Formula	Symmetry	Method	Frequency of the lowest Γ-point optical mode (negative values denote imaginary frequencies) [cm-1]
V3N	P6322	HSEsol	-70.28